Simulation summary

| crystal | symmetry | system | functional | remark | ΔE_f [eV] |
|---|---|---|---|---|---|
| CdZn3S3Se | Cm | neutral S-on-Se antisite, 32-atom cell, from the pure elements | MACE-MPA-0+D3(BJ) (machine-learned potential) | - | -0.24 |
| RbKAuP | Amm2 | neutral K-on-Au antisite, 32-atom cell, from the pure elements | PBEsol | - | 1.82 |
| Ti₃FeAl₃Si₂ | #157 | neutral iron-on-titanium antisite defect, 27-atom simulation cell, with respect to the elemental phases | LDA | doubtful: it includes the strain energy of another functional's geometry | 1.99 |
| Hg₃Zn₅S₈ | #6 | neutral sulfur vacancy defect (site 2 of 8), 32-atom simulation cell, with respect to the elemental phases | r2SCAN | - | 1.23 |
| ZrRu6P4 | P-6m2 | neutral Ru vacancy (4-fold site), 33-atom cell, from the pure elements | r2SCAN | - | 1.46 |
| Nb₅WC₂N₄ | #156 | neutral niobium vacancy defect (site 4 of 5), 48-atom simulation cell, with respect to the elemental phases | r2SCAN+D3(BJ)-ATM | - | 4.21 |
| Nb₂FeB₂ | #127 | neutral native boron interstitial, 30-atom simulation cell, with respect to the elemental phases | PET-OMat-S (machine-learned potential) | - | 0.59 |
| La₃PdAl₃Si₂ | #157 | neutral silicon-on-aluminum antisite defect, 27-atom simulation cell, with respect to the elemental phases | PBEsol | - | 0.17 |
| PdMoP₂ | #194 | neutral phosphorus-on-palladium antisite defect, 32-atom simulation cell, with respect to the elemental phases | PBEsol | - | 2.16 |
| Ge₅Te₆ | #12 | neutral interstitial hydrogen atom, Ge-rich environment, 33 atoms per supercell | LDA | doubtful: it includes the strain energy of another functional's geometry | 0.02 |
| hexagonal LaH₃O₃ | - | neutral oxygen vacancy defect, 28-atom simulation cell, with respect to the elemental phases | PBEsol | - | 3.98 |
| TaCoAl₅ | #123 | neutral tantalum vacancy defect, 28-atom simulation cell, with respect to the elemental phases | r2SCAN | - | 0.10 |